Relaxed structures from a DFT study of a Ga vacancy near the interface of pseudomorphic Al0.25Ga0.75N on GaN(0001)

They can include metastable forms and reference structures, such as a clean host or a free molecule. Learned potentials proposed many of the starting structures, and made any amorphous part.

A periodic cell (Al20Ga139N160, charge -2, net moment 1 μB), relaxed in r2SCAN:
319
Lattice="12.7344 0 0 0 11.0283 0 0 0 25.7721" pbc="T T T"
N 3.183 1.824 0.663
N 6.369 1.838 0.716
N 9.55 1.836 0.674
N 12.731 1.838 0.716
N 1.579 4.599 0.701
N 4.786 4.599 0.702
N 7.959 4.594 0.717
N 11.14 4.594 0.717
N 3.183 7.355 0.712
N 6.371 7.353 0.669
N 9.55 7.354 0.713
N 12.729 7.353 0.669
N 1.59 10.104 0.714
N 4.774 10.104 0.714
N 7.962 10.108 0.718
N 11.138 10.108 0.718
Ga 1.595 0.919 1.321
Ga 4.771 0.918 1.321
Ga 7.962 0.921 1.329
Ga 11.137 0.922 1.329
Ga 0 3.677 1.331
Ga 3.182 3.671 1.29
Ga 6.364 3.677 1.331
Ga 9.55 3.67 1.328
Ga 1.585 6.434 1.316
Ga 4.779 6.434 1.316
Ga 7.953 6.435 1.326
Ga 11.146 6.435 1.326
Ga 3.182 9.188 1.335
Ga 6.366 9.183 1.326
Ga 9.55 9.188 1.341
Ga 12.733 9.183 1.326
N 1.591 0.919 3.289
N 4.773 0.919 3.289
N 7.96 0.919 3.294
N 11.139 0.919 3.294
N 3.182 3.673 3.273
N 6.366 3.675 3.296
N 9.549 3.672 3.294
N 12.732 3.675 3.296
N 1.588 6.434 3.287
N 4.776 6.434 3.287
N 7.956 6.434 3.292
N 11.143 6.434 3.292
N 3.182 9.19 3.298
N 6.367 9.187 3.292
N 9.549 9.189 3.301
N 12.732 9.187 3.292
Ga 0 1.837 3.918
Ga 3.182 1.841 3.914
Ga 6.365 1.837 3.918
Ga 9.55 1.837 3.926
Ga 1.594 4.594 3.91
Ga 4.77 4.594 3.91
Ga 7.957 4.595 3.92
Ga 11.142 4.595 3.92
Ga 3.182 7.35 3.915
Ga 9.55 7.35 3.922
Ga 0 7.351 3.922
Ga 6.365 7.351 3.922
Ga 1.59 10.109 3.918
Ga 4.774 10.109 3.918
Ga 7.957 10.108 3.922
Ga 11.143 10.108 3.922
N -0.001 1.837 5.88
N 3.182 1.838 5.878
N 6.366 1.837 5.88
N 9.55 1.837 5.885
N 1.592 4.594 5.875
N 4.773 4.594 5.875
N 7.958 4.595 5.881
N 11.141 4.595 5.881
N -0.001 7.351 5.883
N 3.183 7.351 5.878
N 6.366 7.351 5.883
N 9.55 7.351 5.883
N 1.59 10.109 5.88
N 4.775 10.109 5.88
N 7.958 10.108 5.883
N 11.142 10.109 5.883
Ga 1.591 0.919 6.512
Ga 4.774 0.919 6.512
Ga 7.957 0.918 6.516
Ga 11.142 0.918 6.516
Ga 0 3.676 6.513
Ga 3.182 3.676 6.511
Ga 6.364 3.676 6.513
Ga 9.55 3.676 6.516
Ga 1.592 6.431 6.512
Ga 4.773 6.431 6.512
Ga 7.958 6.432 6.516
Ga 11.141 6.432 6.516
Ga -0.001 9.19 6.515
Ga 3.182 9.189 6.513
Ga 6.365 9.19 6.515
Ga 9.55 9.19 6.517
N 1.59 0.919 8.469
N 4.774 0.919 8.469
N 7.957 0.918 8.472
N 11.142 0.918 8.472
N -0.001 3.676 8.472
N 3.182 3.676 8.468
N 6.366 3.676 8.471
N 9.55 3.676 8.471
N 1.591 6.432 8.469
N 4.774 6.433 8.469
N 7.958 6.433 8.471
N 11.141 6.433 8.471
N 3.182 9.19 8.472
N 6.366 9.19 8.471
N 9.549 9.19 8.475
N 12.733 9.19 8.471
Ga -0.001 1.837 9.111
Ga 3.182 1.838 9.107
Ga 6.365 1.837 9.111
Ga 9.55 1.838 9.109
Ga 1.592 4.595 9.11
Ga 4.773 4.596 9.11
Ga 7.959 4.595 9.111
Ga 11.141 4.595 9.111
Ga -0.001 7.351 9.109
Ga 3.182 7.35 9.11
Ga 6.365 7.351 9.109
Ga 9.55 7.35 9.113
Ga 1.59 10.11 9.11
Ga 4.775 10.11 9.11
Ga 7.956 10.109 9.112
Ga 11.143 10.109 9.112
N -0.001 1.835 11.063
N 3.183 1.838 11.056
N 6.366 1.835 11.063
N 9.55 1.838 11.059
N 1.593 4.597 11.062
N 4.772 4.597 11.062
N 7.96 4.596 11.064
N 11.139 4.596 11.064
N 3.183 7.349 11.062
N 9.55 7.349 11.065
N -0.001 7.352 11.058
N 6.366 7.352 11.058
N 1.588 10.11 11.062
N 4.777 10.11 11.062
N 7.956 10.11 11.065
N 11.144 10.11 11.065
Ga 1.593 0.92 11.71
Ga 4.772 0.92 11.71
Ga 7.959 0.92 11.711
Ga 11.14 0.92 11.711
Ga -0.001 3.676 11.7
Ga 3.182 3.674 11.71
Ga 6.365 3.676 11.7
Ga 9.55 3.674 11.712
Ga 1.59 6.434 11.711
Ga 4.775 6.434 11.711
Ga 7.956 6.434 11.712
Ga 11.143 6.434 11.712
Ga -0.001 9.188 11.712
Ga 3.182 9.19 11.699
Ga 6.365 9.188 11.712
Ga 9.55 9.19 11.702
N -0.001 3.677 13.638
N 6.365 3.677 13.638
N 3.182 9.191 13.637
N 9.549 9.189 13.642
N 1.622 0.937 13.661
N 4.743 0.937 13.661
N 7.989 0.936 13.663
N 11.11 0.936 13.663
N 3.182 3.641 13.659
N 9.549 3.64 13.664
N 1.56 6.451 13.662
N 4.805 6.452 13.662
N 7.927 6.451 13.664
N 11.172 6.451 13.664
N 6.366 9.154 13.664
N 12.733 9.154 13.664
Ga 0 1.84 14.293
Al 3.182 1.841 14.28
Ga 6.365 1.84 14.293
Al 9.55 1.838 14.28
Ga 1.592 4.595 14.297
Ga 4.772 4.595 14.297
Ga 7.956 4.594 14.296
Ga 11.143 4.594 14.296
Al 0 7.352 14.282
Ga 3.183 7.354 14.296
Al 6.365 7.352 14.282
Ga 9.55 7.351 14.297
Ga 1.592 10.11 14.294
Ga 4.772 10.11 14.294
Ga 7.957 10.109 14.295
Ga 11.142 10.109 14.296
N 3.183 1.841 16.16
N 9.55 1.838 16.165
N 6.367 1.875 16.233
N 12.732 1.875 16.233
N 1.561 4.577 16.236
N 4.804 4.578 16.235
N 7.926 4.577 16.239
N 11.173 4.577 16.239
N -0.001 7.352 16.165
N 3.183 7.391 16.237
N 6.366 7.352 16.165
N 9.55 7.386 16.244
N 1.622 10.092 16.237
N 4.742 10.092 16.237
N 7.989 10.091 16.241
N 11.11 10.091 16.241
Ga 1.6 0.927 16.862
Ga 4.765 0.927 16.863
Ga 7.962 0.925 16.86
Ga 11.137 0.925 16.86
Al 0.004 3.677 16.859
Ga 3.182 3.67 16.884
Al 6.36 3.677 16.859
Ga 9.549 3.669 16.863
Ga 1.587 6.433 16.87
Ga 4.777 6.433 16.87
Ga 7.947 6.435 16.864
Ga 11.152 6.435 16.864
Ga 0.003 9.182 16.863
Al 3.182 9.192 16.859
Ga 6.362 9.182 16.863
Al 9.549 9.189 16.855
N 6.365 3.672 18.73
N 12.733 3.671 18.729
N 3.182 9.201 18.739
N 9.549 9.186 18.738
N 1.616 0.942 18.794
N 4.749 0.942 18.794
N 7.993 0.935 18.806
N 11.106 0.935 18.806
N 3.182 3.637 18.809
N 9.549 3.636 18.806
N 7.923 6.448 18.81
N 11.176 6.449 18.81
N 1.562 6.458 18.8
N 4.803 6.458 18.801
N -0.001 9.153 18.806
N 6.366 9.153 18.806
Al 9.549 1.838 19.417
Ga 0.005 1.851 19.422
Ga 6.359 1.852 19.422
Ga 7.937 4.581 19.43
Ga 11.161 4.581 19.43
Al 0.008 7.347 19.427
Al 6.356 7.347 19.427
Ga 3.182 7.361 19.424
Ga 9.55 7.351 19.424
Ga 1.6 10.121 19.435
Ga 4.765 10.121 19.435
Ga 7.961 10.104 19.42
Ga 11.138 10.104 19.42
Al 3.182 1.848 19.473
Ga 1.604 4.581 19.5
Ga 4.76 4.581 19.5
N 3.182 1.672 21.269
N 9.55 1.831 21.303
N 6.388 7.379 21.307
N 12.711 7.38 21.306
N 6.378 1.872 21.374
N 12.721 1.872 21.374
N 7.955 4.564 21.38
N 11.143 4.564 21.38
N 1.4 4.667 21.353
N 4.963 4.665 21.353
N 3.183 7.405 21.373
N 9.55 7.387 21.377
N 1.599 10.072 21.383
N 4.766 10.071 21.383
N 8.001 10.095 21.374
N 11.098 10.095 21.374
Ga 7.96 0.926 21.97
Ga 11.139 0.926 21.969
Ga 1.625 0.951 21.958
Ga 4.737 0.951 21.958
Al 0.015 3.688 21.963
Al 6.35 3.688 21.964
Ga 9.549 3.661 21.975
Ga 1.589 6.412 21.952
Ga 4.775 6.411 21.952
Ga 7.941 6.424 21.962
Ga 11.158 6.424 21.961
Al 3.182 9.199 21.964
Ga 6.373 9.183 21.971
Al 9.55 9.187 21.972
Ga 12.726 9.184 21.971
N 1.611 0.928 23.938
N 4.752 0.928 23.939
N 7.996 0.937 23.937
N 11.103 0.937 23.937
N 9.549 3.629 23.943
N 6.382 3.669 23.875
N 12.715 3.669 23.874
N 7.925 6.449 23.934
N 11.174 6.449 23.934
N 1.551 6.473 23.933
N 4.814 6.473 23.934
N 3.182 9.195 23.871
N 6.376 9.151 23.94
N 9.549 9.188 23.872
N 12.723 9.151 23.94
N 3.181 3.64 24.152
Ga 0.001 1.841 24.52
Al 3.182 1.803 24.504
Ga 6.363 1.841 24.52
Al 9.549 1.835 24.538
Ga 1.566 4.61 24.471
Ga 4.798 4.61 24.472
Ga 7.957 4.589 24.523
Ga 11.142 4.589 24.523
Ga 3.182 7.356 24.512
Al 6.368 7.354 24.529
Ga 9.55 7.351 24.519
Al 12.731 7.354 24.529
Ga 1.589 10.105 24.516
Ga 4.775 10.104 24.517
Ga 7.963 10.108 24.526
Ga 11.136 10.108 24.526

A periodic cell (Al20Ga139N160, charge -2, net moment 1 μB), relaxed in r2SCAN:
319
Lattice="12.7344 0 0 0 11.0283 0 0 0 25.7721" pbc="T T T"
N 3.179 1.804 0.692
N 6.366 1.84 0.721
N 9.548 1.837 0.677
N 12.729 1.839 0.728
N 1.557 4.611 0.74
N 4.796 4.608 0.722
N 7.96 4.594 0.72
N 11.135 4.594 0.726
N 3.18 7.355 0.722
N 6.371 7.356 0.674
N 9.549 7.355 0.719
N 12.726 7.355 0.678
N 1.586 10.1 0.722
N 4.775 10.102 0.719
N 7.961 10.111 0.722
N 11.136 10.109 0.723
Ga 1.597 0.916 1.335
Ga 4.765 0.918 1.331
Ga 7.957 0.925 1.333
Ga 11.135 0.923 1.337
Ga 3.181 3.671 1.252
Ga 6.358 3.682 1.338
Ga 9.545 3.671 1.335
Ga 1.582 6.436 1.336
Ga 4.78 6.43 1.326
Ga 7.95 6.434 1.331
Ga 11.144 6.435 1.335
Ga 3.182 9.189 1.341
Ga 6.365 9.184 1.33
Ga 9.547 9.19 1.346
Ga 12.731 9.183 1.335
Ga 12.731 3.679 1.35
N 1.586 0.917 3.304
N 4.775 0.918 3.302
N 7.96 0.919 3.299
N 11.136 0.919 3.301
N 3.18 3.674 3.269
N 6.368 3.675 3.306
N 9.547 3.674 3.3
N 12.726 3.674 3.313
N 1.586 6.441 3.304
N 4.775 6.439 3.299
N 7.955 6.434 3.297
N 11.141 6.434 3.3
N 3.181 9.192 3.305
N 6.366 9.188 3.298
N 9.548 9.189 3.307
N 12.729 9.188 3.301
Ga 3.181 1.846 3.911
Ga 6.364 1.838 3.924
Ga 9.547 1.838 3.931
Ga 12.731 1.836 3.928
Ga 1.597 4.592 3.908
Ga 4.765 4.592 3.905
Ga 7.955 4.595 3.925
Ga 11.139 4.595 3.928
Ga 3.183 7.353 3.924
Ga 6.364 7.352 3.927
Ga 9.547 7.35 3.926
Ga 12.732 7.352 3.932
Ga 1.589 10.11 3.926
Ga 4.774 10.111 3.924
Ga 7.955 10.11 3.925
Ga 11.14 10.109 3.927
N 3.181 1.839 5.881
N 6.366 1.838 5.888
N 9.548 1.838 5.891
N 12.731 1.837 5.89
N 1.59 4.595 5.88
N 4.772 4.595 5.878
N 7.958 4.596 5.888
N 11.139 4.596 5.89
N 3.182 7.353 5.888
N 6.366 7.353 5.889
N 9.548 7.353 5.888
N 12.731 7.353 5.892
N 1.589 10.108 5.889
N 4.774 10.109 5.888
N 7.957 10.11 5.888
N 11.14 10.11 5.889
Ga 1.591 0.92 6.514
Ga 4.772 0.92 6.513
Ga 7.955 0.919 6.519
Ga 11.141 0.919 6.52
Ga 0 3.678 6.514
Ga 3.182 3.677 6.51
Ga 6.362 3.678 6.513
Ga 9.548 3.677 6.52
Ga 1.591 6.431 6.514
Ga 4.773 6.431 6.513
Ga 7.957 6.433 6.519
Ga 11.139 6.434 6.52
Ga 3.182 9.19 6.518
Ga 6.365 9.191 6.518
Ga 9.548 9.191 6.52
Ga 12.732 9.191 6.52
N 1.59 0.92 8.473
N 4.773 0.92 8.472
N 7.957 0.919 8.476
N 11.14 0.919 8.477
N 3.182 3.677 8.471
N 6.365 3.677 8.475
N 9.549 3.677 8.477
N 12.732 3.677 8.476
N 1.59 6.433 8.473
N 4.774 6.433 8.472
N 7.958 6.434 8.476
N 11.14 6.434 8.477
N 3.182 9.191 8.478
N 6.366 9.191 8.476
N 9.549 9.191 8.479
N 12.732 9.191 8.477
Ga -0.001 1.838 9.111
Ga 3.182 1.84 9.107
Ga 6.365 1.838 9.11
Ga 9.549 1.839 9.111
Ga 1.592 4.596 9.11
Ga 4.772 4.596 9.109
Ga 7.958 4.596 9.112
Ga 11.14 4.596 9.113
Ga -0.001 7.352 9.11
Ga 3.182 7.351 9.11
Ga 6.365 7.353 9.109
Ga 9.549 7.352 9.114
Ga 1.589 10.111 9.111
Ga 4.775 10.111 9.11
Ga 7.956 10.11 9.113
Ga 11.142 10.11 9.114
N 3.182 1.839 11.058
N 6.367 1.836 11.065
N 9.55 1.839 11.062
N 12.733 1.836 11.066
N 1.593 4.598 11.064
N 4.772 4.598 11.063
N 7.961 4.598 11.066
N 11.139 4.598 11.067
N 3.182 7.35 11.064
N 6.366 7.353 11.06
N 9.55 7.351 11.069
N 12.733 7.353 11.062
N 1.588 10.112 11.066
N 4.777 10.111 11.065
N 7.956 10.111 11.068
N 11.143 10.111 11.068
Ga 1.592 0.921 11.708
Ga 4.772 0.921 11.708
Ga 7.959 0.921 11.71
Ga 11.139 0.92 11.711
Ga -0.001 3.678 11.698
Ga 3.183 3.676 11.707
Ga 6.366 3.677 11.697
Ga 9.549 3.675 11.711
Ga 1.589 6.435 11.71
Ga 4.776 6.435 11.709
Ga 7.956 6.435 11.711
Ga 11.143 6.435 11.712
Ga -0.001 9.189 11.711
Ga 3.183 9.191 11.697
Ga 6.366 9.189 11.71
Ga 9.549 9.191 11.703
N 6.367 3.678 13.637
N 12.733 3.678 13.639
N 3.183 9.192 13.636
N 9.55 9.191 13.645
N 1.622 0.938 13.661
N 4.744 0.938 13.66
N 7.99 0.937 13.663
N 11.109 0.937 13.664
N 3.183 3.642 13.659
N 9.55 3.641 13.665
N 1.559 6.453 13.663
N 4.806 6.454 13.662
N 7.928 6.452 13.665
N 11.172 6.452 13.666
N 6.367 9.156 13.664
N 12.732 9.155 13.665
Al 3.183 1.84 14.274
Ga 6.367 1.84 14.288
Al 9.55 1.839 14.279
Ga 12.733 1.839 14.288
Ga 1.592 4.596 14.291
Ga 4.775 4.597 14.29
Ga 7.957 4.596 14.292
Ga 11.142 4.596 14.293
Al -0.001 7.353 14.279
Ga 3.184 7.356 14.29
Al 6.367 7.354 14.278
Ga 9.549 7.353 14.296
Ga 1.592 10.11 14.291
Ga 4.774 10.11 14.291
Ga 7.958 10.11 14.295
Ga 11.141 10.109 14.295
N 3.183 1.84 16.155
N 9.55 1.839 16.165
N 6.37 1.875 16.229
N 12.73 1.875 16.231
N 1.561 4.578 16.235
N 4.808 4.58 16.23
N 7.929 4.579 16.237
N 11.172 4.578 16.24
N 3.183 7.394 16.233
N 6.369 7.355 16.162
N 9.55 7.388 16.244
N 12.732 7.354 16.165
N 1.622 10.091 16.235
N 4.744 10.091 16.234
N 7.99 10.092 16.242
N 11.111 10.091 16.243
Al 0.001 3.675 16.847
Ga 1.598 0.926 16.853
Ga 4.769 0.926 16.855
Ga 7.962 0.926 16.86
Ga 11.136 0.925 16.859
Ga 3.19 3.669 16.863
Al 6.365 3.677 16.851
Ga 9.548 3.67 16.861
Ga 1.589 6.439 16.855
Ga 4.781 6.438 16.861
Ga 7.948 6.436 16.863
Ga 11.15 6.437 16.861
Ga 0.003 9.184 16.862
Al 3.184 9.195 16.856
Ga 6.363 9.184 16.863
Al 9.549 9.19 16.855
N 0 3.672 18.725
N 6.373 3.671 18.718
N 3.182 9.202 18.738
N 9.55 9.187 18.74
N 1.611 0.939 18.783
N 4.751 0.943 18.784
N 7.994 0.938 18.806
N 11.107 0.935 18.807
N 3.19 3.638 18.796
N 9.552 3.637 18.807
N 7.924 6.45 18.81
N 11.178 6.449 18.81
N 1.564 6.456 18.795
N 4.805 6.467 18.789
N 0.001 9.15 18.808
N 6.366 9.157 18.806
Ga 0.007 1.844 19.422
Al 9.549 1.837 19.42
Ga 6.358 1.854 19.423
Ga 1.613 4.578 19.405
Ga 7.938 4.583 19.432
Ga 11.156 4.583 19.424
Al 0.009 7.347 19.421
Ga 3.191 7.365 19.421
Al 6.359 7.353 19.429
Ga 9.548 7.353 19.425
Ga 1.602 10.121 19.437
Ga 4.766 10.126 19.438
Ga 7.961 10.107 19.424
Ga 11.138 10.102 19.421
Al 3.181 1.839 19.451
Ga 4.78 4.592 19.482
N 3.164 1.672 21.24
N 9.554 1.832 21.306
N 1.351 4.695 21.298
N 4.966 4.676 21.323
N 12.729 7.35 21.307
N 6.392 7.39 21.307
N 6.373 1.879 21.371
N 12.723 1.861 21.374
N 7.963 4.568 21.38
N 11.172 4.567 21.377
N 3.192 7.406 21.371
N 9.556 7.387 21.378
N 1.602 10.065 21.383
N 4.762 10.087 21.384
N 8.003 10.101 21.376
N 11.105 10.083 21.375
Ga 1.632 0.945 21.977
Ga 7.954 0.932 21.977
Ga 11.136 0.914 21.98
Ga 4.724 0.977 21.971
Al 12.718 3.64 22.004
Al 6.338 3.695 21.969
Ga 9.552 3.661 21.985
Ga 4.79 6.407 21.965
Ga 7.94 6.429 21.969
Ga 11.154 6.427 21.978
Ga 1.615 6.46 21.995
Ga -0.001 9.178 21.982
Al 3.19 9.205 21.974
Ga 6.37 9.194 21.98
Al 9.548 9.187 21.979
N 1.614 0.93 23.946
N 4.74 0.94 23.942
N 7.992 0.941 23.94
N 11.103 0.936 23.941
N 9.551 3.633 23.945
N 6.373 3.677 23.873
N 12.721 3.67 23.885
N 11.175 6.45 23.939
N 1.553 6.465 23.942
N 4.813 6.469 23.936
N 7.924 6.453 23.936
N 12.725 9.146 23.943
N 3.182 9.194 23.875
N 6.372 9.155 23.944
N 9.548 9.189 23.875
N 3.164 3.639 24.131
Ga 0.007 1.839 24.537
Al 9.547 1.837 24.544
Al 3.176 1.871 24.521
Ga 6.352 1.852 24.524
Ga 1.616 4.58 24.511
Ga 4.734 4.578 24.471
Ga 7.943 4.589 24.527
Ga 11.146 4.589 24.539
Al 0 7.349 24.545
Ga 3.191 7.354 24.528
Al 6.361 7.352 24.536
Ga 9.546 7.352 24.529
Ga 1.594 10.111 24.528
Ga 4.77 10.12 24.523
Ga 7.959 10.112 24.532
Ga 11.137 10.106 24.534

A periodic cell (Al20Ga139N160, charge -1), relaxed in r2SCAN:
319
Lattice="12.7344 0 0 0 11.0283 0 0 0 25.7721" pbc="T T T"
N 3.18 1.799 0.693
N 6.368 1.831 0.721
N 9.55 1.829 0.689
N 1.561 4.604 0.746
N 4.796 4.597 0.719
N 7.961 4.586 0.725
N 11.136 4.585 0.717
N 3.177 7.343 0.713
N 6.371 7.347 0.672
N 9.551 7.344 0.715
N 12.726 7.347 0.677
N 1.59 10.09 0.729
N 4.774 10.093 0.717
N 7.963 10.102 0.721
N 11.134 10.099 0.731
N 12.731 1.819 0.757
Ga 4.765 0.909 1.337
Ga 7.954 0.914 1.346
Ga 3.185 3.661 1.273
Ga 6.355 3.671 1.349
Ga 9.548 3.664 1.349
Ga 1.583 6.43 1.347
Ga 4.779 6.421 1.329
Ga 7.949 6.431 1.34
Ga 11.146 6.427 1.344
Ga 3.185 9.175 1.348
Ga 6.364 9.175 1.336
Ga 12.733 9.176 1.346
Ga 1.608 0.903 1.356
Ga 11.134 0.908 1.363
Ga -0.001 3.67 1.36
Ga 9.546 9.179 1.357
N 1.59 0.91 3.314
N 4.777 0.912 3.302
N 7.96 0.913 3.303
N 11.135 0.912 3.314
N 3.182 3.668 3.275
N 6.369 3.669 3.308
N 9.549 3.668 3.303
N 12.726 3.668 3.315
N 1.587 6.435 3.307
N 4.775 6.433 3.297
N 7.956 6.428 3.299
N 11.142 6.427 3.301
N 3.183 9.184 3.306
N 6.367 9.182 3.297
N 9.548 9.182 3.309
N 12.73 9.182 3.305
Ga -0.001 1.831 3.937
Ga 3.185 1.84 3.922
Ga 6.364 1.832 3.932
Ga 9.546 1.833 3.942
Ga 1.598 4.587 3.917
Ga 4.766 4.588 3.914
Ga 7.955 4.59 3.933
Ga 11.14 4.59 3.938
Ga 3.184 7.347 3.931
Ga 6.363 7.347 3.932
Ga 9.548 7.344 3.935
Ga 12.733 7.346 3.94
Ga 1.591 10.102 3.936
Ga 4.775 10.105 3.93
Ga 7.955 10.103 3.933
Ga 11.14 10.101 3.939
N 3.183 1.837 5.886
N 6.367 1.835 5.89
N 9.548 1.836 5.896
N 12.732 1.835 5.894
N 1.591 4.592 5.883
N 4.774 4.593 5.88
N 7.958 4.594 5.89
N 11.139 4.594 5.894
N 3.183 7.35 5.89
N 9.549 7.349 5.891
N 12.731 7.35 5.895
N 6.367 7.35 5.89
N 1.59 10.105 5.893
N 4.775 10.106 5.889
N 7.957 10.107 5.891
N 11.14 10.106 5.894
Ga 1.593 0.918 6.519
Ga 4.773 0.917 6.519
Ga 7.955 0.917 6.525
Ga 11.141 0.917 6.526
Ga 0.001 3.675 6.521
Ga 3.183 3.675 6.516
Ga 6.363 3.675 6.519
Ga 9.548 3.675 6.526
Ga 1.592 6.429 6.519
Ga 4.774 6.428 6.518
Ga 7.956 6.431 6.524
Ga 11.14 6.431 6.526
Ga -0.001 9.188 6.525
Ga 3.184 9.187 6.523
Ga 6.365 9.188 6.523
Ga 9.548 9.188 6.525
N 1.591 0.92 8.475
N 4.775 0.92 8.475
N 7.957 0.919 8.479
N 11.14 0.92 8.48
N 3.183 3.678 8.473
N 6.366 3.677 8.478
N 9.548 3.678 8.48
N 12.733 3.678 8.479
N 1.591 6.434 8.475
N 4.775 6.434 8.475
N 7.957 6.434 8.478
N 11.14 6.435 8.48
N 3.183 9.191 8.48
N 6.366 9.191 8.478
N 9.548 9.191 8.482
N 12.732 9.192 8.479
Ga -0.001 1.838 9.112
Ga 3.184 1.84 9.107
Ga 6.365 1.839 9.114
Ga 9.548 1.839 9.112
Ga 1.593 4.597 9.111
Ga 4.773 4.597 9.112
Ga 7.957 4.597 9.115
Ga 11.14 4.597 9.114
Ga 0 7.353 9.11
Ga 3.184 7.352 9.111
Ga 6.365 7.353 9.112
Ga 9.548 7.352 9.116
Ga 1.591 10.112 9.111
Ga 4.776 10.112 9.113
Ga 7.955 10.111 9.116
Ga 11.142 10.111 9.114
N -0.001 1.839 11.067
N 3.185 1.843 11.058
N 6.367 1.841 11.07
N 9.548 1.843 11.063
N 1.594 4.601 11.065
N 4.774 4.601 11.066
N 7.959 4.601 11.069
N 11.138 4.601 11.069
N -0.001 7.358 11.061
N 3.185 7.354 11.065
N 6.366 7.357 11.064
N 9.548 7.354 11.07
N 1.589 10.115 11.064
N 4.778 10.116 11.067
N 7.955 10.116 11.07
N 11.142 10.115 11.067
Ga 1.596 0.925 11.703
Ga 4.773 0.925 11.709
Ga 7.959 0.925 11.712
Ga 11.137 0.924 11.705
Ga 0 3.681 11.694
Ga 3.185 3.679 11.704
Ga 6.366 3.682 11.701
Ga 9.548 3.679 11.708
Ga 1.591 6.44 11.703
Ga 4.776 6.438 11.709
Ga 7.955 6.438 11.711
Ga 11.143 6.44 11.706
Ga -0.001 9.196 11.705
Ga 3.184 9.195 11.694
Ga 6.366 9.194 11.711
Ga 9.548 9.196 11.699
N -0.001 3.684 13.637
N 6.367 3.685 13.645
N 3.185 9.199 13.635
N 9.547 9.198 13.642
N 1.628 0.945 13.656
N 4.744 0.946 13.664
N 7.99 0.945 13.668
N 11.105 0.944 13.66
N 3.185 3.648 13.658
N 9.548 3.647 13.665
N 1.561 6.462 13.657
N 4.807 6.458 13.665
N 7.926 6.457 13.667
N 11.171 6.462 13.661
N -0.001 9.167 13.659
N 6.367 9.162 13.667
Ga 0 1.838 14.266
Ga 6.366 1.846 14.288
Al 9.549 1.848 14.277
Al 3.185 1.85 14.274
Ga 1.597 4.606 14.274
Ga 4.773 4.602 14.292
Ga 7.958 4.602 14.292
Ga 11.14 4.605 14.275
Al 0.001 7.365 14.262
Ga 3.185 7.364 14.283
Al 6.365 7.36 14.276
Ga 9.546 7.362 14.284
Ga 1.596 10.118 14.281
Ga 4.774 10.118 14.288
Ga 7.957 10.118 14.291
Ga 11.139 10.117 14.284
N 0 7.374 16.148
N 3.184 1.857 16.162
N 6.369 1.883 16.234
N 9.551 1.855 16.173
N 12.732 1.867 16.207
N 1.563 4.593 16.22
N 4.803 4.586 16.241
N 7.933 4.586 16.248
N 11.172 4.594 16.226
N 3.185 7.403 16.229
N 6.368 7.363 16.163
N 9.545 7.4 16.236
N 1.628 10.102 16.228
N 4.744 10.103 16.236
N 7.989 10.104 16.244
N 11.107 10.102 16.235
Ga 1.602 0.934 16.844
Ga 11.139 0.932 16.845
Al 0.004 3.668 16.784
Al 6.363 3.683 16.849
Ga 1.585 6.456 16.831
Ga 11.153 6.461 16.827
Ga 0.005 9.205 16.84
Al 3.185 9.203 16.848
Al 9.548 9.201 16.845
Ga 4.767 0.936 16.854
Ga 7.961 0.936 16.855
Ga 3.178 3.684 16.872
Ga 9.559 3.687 16.857
Ga 4.779 6.447 16.855
Ga 7.947 6.448 16.853
Ga 6.361 9.194 16.857
N 0.001 3.634 18.643
N 6.373 3.678 18.723
N 3.183 9.204 18.735
N 9.55 9.194 18.736
N 1.62 0.948 18.779
N 11.107 0.946 18.802
N 4.746 0.957 18.79
N 8.002 0.953 18.811
N 3.149 3.671 18.828
N 9.587 3.669 18.84
N 1.547 6.479 18.776
N 4.803 6.474 18.788
N 7.924 6.458 18.809
N 11.187 6.483 18.776
N 0.001 9.188 18.786
N 6.365 9.165 18.805
Ga 11.235 4.616 19.332
Ga 0.012 1.837 19.4
Ga 6.357 1.858 19.417
Al 9.561 1.851 19.403
Ga 1.524 4.604 19.351
Ga 7.942 4.596 19.406
Al 0.006 7.401 19.399
Ga 3.182 7.363 19.405
Al 6.355 7.359 19.423
Ga 9.553 7.357 19.403
Ga 1.608 10.132 19.425
Ga 4.763 10.132 19.431
Ga 7.961 10.112 19.409
Ga 11.136 10.114 19.409
Al 3.176 1.856 19.464
Ga 4.768 4.605 19.475
N 0.817 4.827 21.19
N 11.841 4.793 21.211
N 3.171 1.703 21.255
N 9.564 1.823 21.303
N 4.955 4.672 21.317
N 6.388 7.378 21.306
N 12.725 7.499 21.282
N 0.002 1.791 21.368
N 6.379 1.871 21.373
N 7.965 4.579 21.369
N 3.154 7.361 21.363
N 9.574 7.359 21.367
N 1.624 10.071 21.375
N 4.755 10.069 21.38
N 8.004 10.08 21.368
N 11.086 10.099 21.368
Ga 1.675 0.907 21.982
Ga 7.927 0.884 21.981
Ga 11.138 0.891 21.999
Ga 4.714 0.964 21.97
Al 6.293 3.679 21.973
Ga 4.774 6.396 21.968
Ga 7.942 6.443 21.977
Ga 1.512 6.511 21.973
Ga 11.231 6.521 21.968
Al 3.186 9.178 21.968
Ga 6.361 9.181 21.978
Al 9.552 9.176 21.974
Ga 0.002 9.255 21.991
Al 0.077 3.456 22.123
Ga 9.308 3.509 22.084
N 4.743 0.93 23.941
N 8 0.932 23.937
N 12.731 3.622 23.943
N 6.379 3.667 23.87
N 1.537 6.448 23.921
N 7.925 6.446 23.935
N 11.183 6.439 23.921
N 4.811 6.457 23.933
N 6.372 9.147 23.94
N 12.726 9.15 23.949
N 3.181 9.176 23.868
N 9.55 9.175 23.869
N 1.621 0.913 23.953
N 11.105 0.923 23.953
N 9.556 3.622 23.952
N 3.161 3.629 24.101
Ga 6.351 1.839 24.532
Al 3.18 1.867 24.527
Ga 1.633 4.574 24.536
Ga 4.724 4.566 24.477
Ga 11.166 4.589 24.542
Ga 3.184 7.338 24.521
Al 6.355 7.346 24.54
Ga 9.549 7.342 24.533
Ga 1.604 10.096 24.544
Ga 4.768 10.108 24.525
Ga 7.959 10.095 24.538
Ga 0.016 1.787 24.592
Al 9.555 1.804 24.575
Ga 7.92 4.6 24.556
Al 0.003 7.35 24.552
Ga 11.134 10.088 24.551
